DFT-r2SCAN predicts that the (10-12) surface of Ba3(BO3)P [P63/mmc] has a surface energy γ of 0.7 J/m2. r²SCAN+rVV10 predicts that the O₆TiTl₈(112̄3) surface [#148] has a surface energy γ of 0.3 J/m2. DFT-r2SCAN gives the AgGa₂Zr₇(100) surface [#123] a surface energy γ of 1.7 J/m2. DFT-r2SCAN gives the chalcopyrite As₂GeZn(110) surface [#122] a surface energy γ of 0.7 J/m2. DFT-r2SCAN gives the AsAuBa₂(111) surface [#225] a surface energy γ of 0.5 J/m2. DFT-r2SCAN predicts that the (10-10) surface of GaN [R-3] has a surface energy γ of 1.2 J/m2. DFT-r2SCAN predicts that the CPt₂W₂(011̄1) surface [#164] has a surface energy γ of 1.6 J/m2. DFT-r2SCAN predicts that the CrNiO₄(010) surface [#63] has a surface energy γ of 0.8 J/m2. DFT-r2SCAN gives the Au₁₁Bi₆ReSb₁₂Te₆(0001) surface [#147] a surface energy γ of 0.5 J/m2. DFT-r2SCAN gives the B₄Hf₂N₄Zr₅(101̄3) surface [#156] a surface energy γ of 2.3 J/m2. r²SCAN+rVV10 gives the Bi₃Lu₃Zr₂(112̄0) surface [#193] a surface energy γ of 1.3 J/m2. DFT-r2SCAN gives the (001) surface of Ba3Cu2In2O5Se2 [I4/mmm] a surface energy γ of 0.7 J/m2. DFT-r2SCAN gives the AlNaSe₄Si(100) surface [#82] (remark: perhaps lowered by a distortion) a surface energy γ of 0.5 J/m2. DFT-r2SCAN predicts that the double perovskite CaMoO₆Sr₂(112) surface has a surface energy γ of 1.0 J/m2. DFT-r2SCAN predicts that the Ca₂Li₂SiTe(011) surface [#26] has a surface energy γ of 0.6 J/m2. r²SCAN+rVV10 predicts that the In₂SSe(012) surface [#31] has a surface energy γ of 0.7 J/m2.